DFT results

| Crystal | System | Method | Remark | d_Ge-H (new bond, product) [Å] |
|---|---|---|---|---|
| Si$_{0.5}$Ge$_{0.5}$(100)(2×1) with one H per dimer atom | etch step (*Ge)GeF3 + HF(g) + H2O(g) → *GeH + GeF4(g) + H2O(g) (HF breaking the last Ge-Ge back bond, with H2O as the proton's relay; once the site has reacted with 2 HF), lateral cell area of 1.22 nm² | r2SCAN+rVV10 | one random arrangement of the alloy | 1.53 |
| (2×1) Ge(100) with Cl on every dimer atom, one each | etch step (*Ge)2(*GeCl)GeCl + H(g) → (*Ge)(*GeCl)GeHCl + *Ge• (H• breaking the Ge-Ge back bond), lateral cell area of 1.28 nm² | r2SCAN+rVV10 | its electronic state is in doubt | 1.54 |